Simulation summary

We ran HSE06 hybrid DFT on orthorhombic V2InO5 in Cmcm, orthorhombic (remark: the magnetic order is undecided) and found that its net spin moment is 0.38 μB per atom.
When Rh substituting for vanadium (Rh_V) in scheelite-type yttrium vanadate is calculated with the study of a defect (r²SCAN, against HSE06's band edges), the defect formation energy at mid-gap under the most favorable growth conditions is 2.16 eV.